First-principles data

Task: estimate the r²SCAN+rVV10 result for monoclinic AgMgSn$_2$Te$_4$ in P2/m.
Answer: imaginary dielectric function ε$_2$ (interband only) at 0.5 eV 15, imaginary dielectric function ε$_2$ (interband only) at 0.75 eV 20, imaginary dielectric function ε$_2$ (interband only) at 1 eV 7.1, imaginary dielectric function ε$_2$ (interband only) at 1.25 eV 7.1, imaginary dielectric function ε$_2$ (interband only) at 1.5 eV 9.4 and imaginary dielectric function ε$_2$ (interband only) at 2 eV 19

Task: estimate the r2SCAN meta-GGA result for monoclinic Ca$_2$Ga$_3$Sn in Cm.
Answer: imaginary dielectric function ε$_2$ (interband only) at 0.5 eV 59, imaginary dielectric function ε$_2$ (interband only) at 0.75 eV 43, imaginary dielectric function ε$_2$ (interband only) at 1 eV 32, imaginary dielectric function ε$_2$ (interband only) at 1.25 eV 30, imaginary dielectric function ε$_2$ (interband only) at 1.5 eV 25 and imaginary dielectric function ε$_2$ (interband only) at 2 eV 19